DFT results

Crystal	Space group	Case	Method	Remark	Result	experiment
InGa4AlP6	P3m1	neutral Ga vacancy (site 2 of 4), 36-atom cell	HSE06 hybrid DFT	doubtful: the moment doesn't fit the electron count, so bands are partly filled on this k-mesh	calculated largest energy gap near the Fermi level 1.117 eV; calculated HOMO-LUMO energy gap ΔEHL 0.000 eV; net μ_spin per cell 2 Bohr magnetons; maximum local spin moment 0.321 Bohr magnetons	-
GeBi2Te4	R-3m, no. 166	Sb substituting for Te (3-fold site), on 1 of 16 sublattice sites	r2SCAN+rVV10	-	calculated largest energy gap near the Fermi level 0.591 eV; calculated HOMO-LUMO energy gap ΔEHL 0.000 eV	undoped GeBi2Te4 (trigonal, R-3m): band gap 0.19 eV
Rb2MnTe2	C2/c, no. 15	neutral vacancy on the Rb sublattice, supercell size: 30 atoms	DFT (PBEsol)	-	calculated largest energy gap near the Fermi level 0.679 eV; calculated HOMO-LUMO energy gap ΔEHL 0.000 eV	-
MgHgZnTe3	P3m1	-	HSE06@PBE	-	calculated largest energy gap near the Fermi level 1.249 eV; calculated HOMO-LUMO energy gap ΔEHL 1.249 eV	-
Ga2AlP3	Imm2, no. 44	S substituting for P (next to 1 Al and 3 Ga), dopant: S, 6.67%	WC	-	calculated largest energy gap near the Fermi level 1.489 eV; calculated HOMO-LUMO energy gap ΔEHL 0.000 eV	-
LiSbSe2	R-3m, no. 166	neutral vacancy on the Se sublattice, supercell size: 28 atoms	PBE0@PBE	-	calculated largest energy gap near the Fermi level 1.584 eV; calculated HOMO-LUMO energy gap ΔEHL 1.584 eV	-
ZnSnP2	P-4m2	-	HSEsol	-	calculated largest energy gap near the Fermi level 1.122 eV; calculated HOMO-LUMO energy gap ΔEHL 1.122 eV	ZnSnP2 (chalcopyrite, I-42d): band gap 1.45 eV
ordered WS0.75Se1.25	P3m1, no. 156	Ta substituting for W (site 4 of 4), on 1 of 12 sublattice sites	optB88-vdW	-	calculated largest energy gap near the Fermi level 0.616 eV; calculated HOMO-LUMO energy gap ΔEHL 0.000 eV	-